At the rev-vdW-DF2 level, an ordered monolayer of the carboxylic acid C19H38O2 (R-COOH → RCOO* + ½ H2, R = octadecyl) on pristine NiAl(110) (packing density 3.46 molecules/nm², 2 per supercell) (remark: this kind of calculation missed its lab check; such tilts were far too large) shows an average tail tilt angle from the surface normal of 52 °.
At the rev-vdW-DF2 level, an ordered monolayer of the alkyne C8H6 (Ge-H* + R-C≡CH → Ge-CH=CHR*, R = phenyl) on Ge(111), with one H on each top Ge atom (4.81 molecules per nm², 2 per cell) (remark: this kind of calculation missed its lab check; such tilts were far too large) shows an average tail tilt angle from the surface normal of 11.5 °.
According to rev-vdW-DF2, an ordered monolayer of the sulfonic acid C6H6O3S (R-SO3H → RSO3* + H*, R = phenyl, H* on a surface anion) on clean (1-102) facet of α-phase Al2O3 (packing density 2.74 molecules/nm², 2 per supercell) (remark: this kind of calculation missed its lab check; such tilts were far too large) has an average tail tilt angle from the surface normal of 56 °.
According to rev-vdW-DF2, an ordered monolayer of the aminosilane C10H12F5NSi (O-H* + R-SiMe2(NMe2) → O-SiMe2R* + HNMe2, R = pentafluorophenyl) on (0001)-oriented alpha-quartz SiO2 substrate with 9.7 geminal surface hydroxyls per nm² (packing density 2.44 molecules/nm², 2 per supercell) (remark: this kind of calculation missed its lab check; such tilts were far too large) has an average tail tilt angle from the surface normal of 43.5 °.
At the rev-vdW-DF2 level, an ordered monolayer of the alcohol C18H38O (R-OH → RO* + H*, R = octadecyl, H* on a surface anion) on pristine AlN(10-10) (packing density 2.59 molecules/nm², 2 per supercell) (remark: this kind of calculation missed its lab check; such tilts were far too large) shows an average tail tilt angle from the surface normal of 63 °.
At the rev-vdW-DF2 level, an ordered monolayer of the carboxylic acid C13H26O2 (R-COOH → RCOO* + H*, R = dodecyl, H* on a surface anion) on bare GaN(10-10) (2.43 molecules per nm², 2 per cell) (remark: this kind of calculation missed its lab check; such tilts were far too large) shows an average tail tilt angle from the surface normal of 66.5 °.
According to rev-vdW-DF2, an ordered monolayer of the thiol C12H10S (R-SH → RS* + ½ H2, R = biphenyl-4-yl) on unmodified tantalum (110) (packing density 4.35 molecules/nm², 2 per supercell) (remark: this kind of calculation missed its lab check; such tilts were far too large) has an average tail tilt angle from the surface normal of 14 °.
At the rev-vdW-DF2 level, an ordered monolayer of the phosphonic acid C6H7O3P (R-PO(OH)2 → RPO3H* + ½ H2, R = phenyl) on unmodified rhenium (0001) (packing density 5.08 molecules/nm², 2 per supercell) (remark: this kind of calculation missed its lab check; such tilts were far too large) shows an average tail tilt angle from the surface normal of 2.5 °.
At the rev-vdW-DF2 level, an ordered monolayer of the alkene C6H12 (Si-H* + R-CH=CH2 → Si-CH2CH2R*, R = butyl) on Si(110) surface whose outermost atoms are each bonded to one terminal H (packing density 3.19 molecules/nm², 2 per supercell) (remark: this kind of calculation missed its lab check; such tilts were far too large) shows an average tail tilt angle from the surface normal of 61 °.
At the rev-vdW-DF2 level, an ordered monolayer of the carboxylic acid C13H10O2 (R-COOH → RCOO* + ½ H2, R = biphenyl-4-yl) on unmodified platinum (111) (packing density 4.28 molecules/nm², 2 per supercell) (remark: this kind of calculation missed its lab check; such tilts were far too large) shows an average tail tilt angle from the surface normal of 5 °.
According to rev-vdW-DF2, an ordered monolayer of the alkyne C8H6 (R-C≡CH → RCC* + ½ H2, R = phenyl) on unmodified iridium (111) (packing density 3.93 molecules/nm², 2 per supercell) (remark: this kind of calculation missed its lab check; such tilts were far too large) has an average tail tilt angle from the surface normal of 20.5 °.
According to rev-vdW-DF2, an ordered monolayer of the phosphonic acid C12H24F3O3P (R-PO(OH)2 → RPO3H* + H*, R = 12,12,12-trifluorododecyl, H* on a surface anion) on clean anatase TiO2(101) surface (packing density 3.45 molecules/nm², 2 per supercell) (remark: this kind of calculation missed its lab check; such tilts were far too large) has an average tail tilt angle from the surface normal of 53 °.